Computed values

AlN(10-10) (initially clean) + 4.3 HBr(ads) per nm², removal of one surface atom as AlBr3(g), 0.93 nm² surface cell / HSE06//r2SCAN+rVV10 (remark: not checked against measurements; an upper bound) / removal energy (at the easiest site found, with any ligands taken from the surface) 6.58 eV
initially clean amorphous InGaZnO4 after adsorption of 12.0 HBr/nm², removal of one surface atom as ZnBr2(g), 1.16 nm² surface cell / HSE06//r2SCAN+rVV10 (remark: not checked against measurements; a rebuilt layer, which a real surface needn't reach; an upper bound; one patch of a glass that a learned potential made) / removal energy (at the easiest site found, with any ligands taken from the surface) 1.12 eV
(111)-oriented bixbyite In2O3 hydroxylated to 3.4 bridging OH per nm² and then covered with 4.5 adsorbed HCl per nm², removal of one surface atom as H2O(g), 1.78 nm² surface cell / r2SCAN+rVV10 (remark: not checked against measurements; a rebuilt layer, which a real surface needn't reach; an upper bound) / removal energy (at the easiest site found, with any ligands taken from the surface) 0.86 eV
4H-SiC(0001), with one H on each top Si atom, after adsorbing 1.0 O per nm², removal of one surface atom as SiO(g), 0.98 nm² surface cell / RPBE//r2SCAN+rVV10 (remark: not checked against measurements; an upper bound; on the hexagonally stacked one of this polytype's two terraces) / removal energy (at the easiest site found, with any ligands taken from the surface) 5.71 eV
N adsorbed on clean Mo(110), coverage 4.8 nm⁻², removal of one surface atom as Mo(g), 0.84 nm² surface cell / RPBE//r2SCAN+rVV10 (remark: not checked against measurements; an upper bound) / removal energy (at the easiest site found, with any ligands taken from the surface) 5.99 eV
Ir(111), with a quarter layer of O in fcc hollows (2×2), after adsorbing 7.9 Cl per nm², removal of one surface atom as IrCl(g), 1.02 nm² cell / r2SCAN+rVV10 (remark: not checked against measurements; an upper bound; its electronic state is in doubt) / removal energy (at the easiest site found, with any ligands taken from the surface) 5.84 eV
InP(110) (initially clean) + 6.1 HF(ads) per nm², removal of one surface atom as InF(g), 1.47 nm² surface cell / rev-vdW-DF2//r2SCAN+rVV10 (remark: not checked against measurements; an upper bound) / removal energy (at the easiest site found, with any ligands taken from the surface) 2.61 eV
initially clean Ge(100)-p(2×2) with buckled dimers after adsorption of 6.3 Br atoms per nm², removal of one surface atom as GeBr(g), 1.28 nm² surface cell / rev-vdW-DF2//r2SCAN+rVV10 (remark: not checked against measurements; an upper bound) / removal energy (at the easiest site found, with any ligands taken from the surface) 3.96 eV